Simulation summary

| Crystal | Space group | System | Theory | Remark | Result |
|---|---|---|---|---|---|
| Ag2SiSe3 | P2_1/c | -3.6% strain along [010], no Poisson relaxation | DFT (PBEsol) | - | energy relative to the unstrained cell 6.774 meV/atom; uniaxial stress, positive in tension -2.764 GPa |
| ScMoN3 | Ama2 | +4.5% biaxial strain in the (100) plane | optB88-vdW | - | energy relative to the unstrained cell 23.27 meV/atom; mean in-plane stress, positive in tension 5.060 GPa |
| RbScGeCl6 | P312 | -0.75% biaxial strain in the (10-10) plane | MACE-MPA-0 (machine-learned potential) | - | energy relative to the unstrained cell 0.196 meV/atom; mean in-plane stress, positive in tension -0.128 GPa |
| EuGe2-type BaSi2 | - | (0001) biaxial strain, ε = +1.5% | PET-OMAD-S (machine-learned potential) | - | energy relative to the unstrained cell 3.852 meV/atom; mean in-plane stress, positive in tension 1.508 GPa |
| SnHgS2 | P3m1 | +1.5% uniaxial strain along [11-20], other dimensions held | DFT (PBEsol) | doubtful: it relaxed to a cell whose proportions differ from the given one's by over 8% | energy relative to the unstrained cell 1.387 meV/atom; uniaxial stress, positive in tension 1.099 GPa |
| Ta2W2Mo | I4mm | uniaxially strained by +2% along [100] | EAM (force field) | - | energy relative to the unstrained cell 4.885 meV/atom; uniaxial stress, positive in tension 4.647 GPa |
| ordered Mg0.25Zn0.75O | P-43m | -4.5% strain along [001], no Poisson relaxation | MACE-MPA-0 (machine-learned potential) | - | energy relative to the unstrained cell 12.14 meV/atom; uniaxial stress, positive in tension -6.981 GPa |
| ZnS | P3m1 | +1.6% biaxial strain in the (0001) plane | Stillinger-Weber (force field) | - | energy relative to the unstrained cell 2.897 meV/atom; mean in-plane stress, positive in tension 1.470 GPa |